## As3La8Se5 [R-3m], Te_Se (site 1 of 3), site fraction 1/10
vdW-DF3-opt1 results
density of states within about 0.4 eV of the Fermi level: 0.476 states/eV per atom

## IrMg3Zn8 [Cm], neutral C_i, 36 atoms per supercell
DFT (LDA) results
density of states within about 0.4 eV of the Fermi level: 0.244 states/eV per atom

## IrRu5V2 [Amm2], neutral Va_Ir, 32 atoms per supercell
DFT (LDA) results
density of states within about 0.4 eV of the Fermi level: 1.101 states/eV per atom

## Ge3Mo2Si [Cm], neutral Vac_Si, 36 atoms per supercell
GAM results
density of states within about 0.4 eV of the Fermi level: 0.381 states/eV per atom

## Co4Ge6SiSn [Cm]
DFT-PBEsol results
density of states within about 0.4 eV of the Fermi level: 0.471 states/eV per atom
energy of mixing from Co2Ge3Si and Co2Ge3Sn in the Aem2 structure: 12.82 meV/atom

## MgSc2RuC [P4/mmm]
r²SCAN+SOC results
density of states within about 0.4 eV of the Fermi level: 0.356 states/eV per atom

## Li2PdSb [F-43m], neutral Vac_Pd, 32 atoms per supercell
DFT-PBEsol results
density of states within about 0.4 eV of the Fermi level: 0.321 states/eV per atom

## Hf2GeSb [P63/mmc], neutral Ge vacancy, 32-atom cell
DFT-PBEsol results
density of states within about 0.4 eV of the Fermi level: 0.515 states/eV per atom

## Ta2Fe3Sn [P63/mmc]
mBEEF results
density of states within about 0.4 eV of the Fermi level: 0.834 states/eV per atom
spin polarisation near the Fermi level: 38.28 %
largest spin moment on one atom: 2.184 μB

## As9Ga3La6Pt2Rh10 [C2], middle dopant pair
DFT-PBEsol results
density of states within about 0.4 eV of the Fermi level: 0.614 states/eV per atom

## Au2CuSn [R3m], Pd substituting for Au (10-fold site), 1 in 16
DFT-PBEsol results
density of states within about 0.4 eV of the Fermi level: 0.351 states/eV per atom

## Se4TiZr [P2/m], Mo_Zr, site fraction 1/4
DFT (LDA) results
density of states within about 0.4 eV of the Fermi level: 0.441 states/eV per atom
net spin moment of the cell: 0.000 μB
largest spin moment on one atom: 0.000 μB

## Ti5CuAl4 [P4/mmm]
GAM results
density of states within about 0.4 eV of the Fermi level: 0.944 states/eV per atom

## Y3NiIn5 [P31m], neutral Y vacancy, 27-atom cell
r²SCAN+rVV10 results
density of states within about 0.4 eV of the Fermi level: 0.422 states/eV per atom

## AuInNiSn [P3m1], neutral In_i, 36 atoms per supercell
DFT-HSE06 results
density of states within about 0.4 eV of the Fermi level: 0.346 states/eV per atom

## Ba2InPd4Sn3 [C222]
DFT-r2SCAN results
density of states within about 0.4 eV of the Fermi level: 0.563 states/eV per atom

## AlCa2Cu4Zn3 [P-4m2], neutral Cu_Zn (5-fold site), 30 atoms per supercell
vdW-DF-C09 results
density of states within about 0.4 eV of the Fermi level: 0.438 states/eV per atom

## CuPt7 [Fm-3m], Zr_Cu, site fraction 1/4
r²SCAN+SOC results
remark: doubtful
density of states within about 0.4 eV of the Fermi level: 1.013 states/eV per atom

## Au2SbY5 [I4/mcm]
r²SCAN+D3(BJ) results
density of states within about 0.4 eV of the Fermi level: 0.766 states/eV per atom

## Y2PtNiC [P4/mmm], neutral Ni vacancy, 30-atom cell
DFT-HSE06 results
density of states within about 0.4 eV of the Fermi level: 0.401 states/eV per atom

## C3Hf5Nb [P31m]
DFT-HSE06 results
density of states within about 0.4 eV of the Fermi level: 0.530 states/eV per atom
energy of mixing from Nb2C and Hf2C in the P-3m1 structure: 17.16 meV/atom

## C2Mo3N2Nb [P-6m2], neutral Vac_N, 32 atoms per supercell
DFT (LDA) results
density of states within about 0.4 eV of the Fermi level: 0.337 states/eV per atom

## P2Rh5Sc2 [P4/mmm], neutral P_Rh (14-fold site), 36 atoms per supercell
MGGAC results
density of states within about 0.4 eV of the Fermi level: 0.411 states/eV per atom

## Mg4Rh5Zn [P4/mmm], neutral Vac_Zn, 40 atoms per supercell
DFT-r2SCAN results
density of states within about 0.4 eV of the Fermi level: 0.793 states/eV per atom